Sc20Zr7N26 (R3m, #160)
functional: GGA-PBEsol
magnetic moment per atom: 0.0 Bohr magnetons per atom

CsLiZrS3 (Cmcm, #63)
functional: HSEsol
magnetic moment per atom: 0.0 Bohr magnetons per atom

PON (phosphoryl nitride) (Ima2, #46)
functional: r²SCAN
magnetic moment per atom: 0.0 Bohr magnetons per atom

Be2SeS (Pna21)
functional: r²SCAN
magnetic moment per atom: 0.0 Bohr magnetons per atom

ordered RbW1.5Mo1.5Te1.5Se1.5 (P-6, #174)
functional: r²SCAN
magnetic moment per atom: 0.0 Bohr magnetons per atom

anti-La2O3-type trimagnesium dinitride
functional: HSE
magnetic moment per atom: 0.0 Bohr magnetons per atom

LaMn2Ge2 (I4/mmm)
functional: r²SCAN
magnetic moment per atom: 0.0 Bohr magnetons per atom
measured: saturation moment per atom 0.62 μB (single crystal, 0 K, magnetization)

RbBa4(AsO4)3 (P63, #173)
functional: r2SCAN0
magnetic moment per atom: 0.0 Bohr magnetons per atom

AlB (R-3m)
functional: r²SCAN
magnetic moment per atom: 0.0 Bohr magnetons per atom

WBO4 (I41/amd, #141)
functional: r2SCAN+U
magnetic moment per atom: 0.0 Bohr magnetons per atom

Mo8BS16Br3 (P-3, #147)
functional: r2SCAN+rVV10
magnetic moment per atom: 0.0 Bohr magnetons per atom

Li2H (R-3m, #166)
functional: r2SCAN+D3
magnetic moment per atom: 0.0 Bohr magnetons per atom